First-principles data

r²SCAN on r²SCAN+rVV10 geometries predicts that a surface Al atom (bonded to 5 O, and to N of the adsorbate; 1.6 Å below the adsorbate-free surface's top heavy atom) beside intact adsorbed aniline on OH-terminated α-Al2O3(1-102) with terminal and bridging OH densities of 4.1 and 4.1 nm⁻², respectively (coverage 0.82 per nm²) has a Bader charge of Al (ground state) of 2.50 e and a Bader charge of Al (with the core hole, counting its charge) of 2.91 e.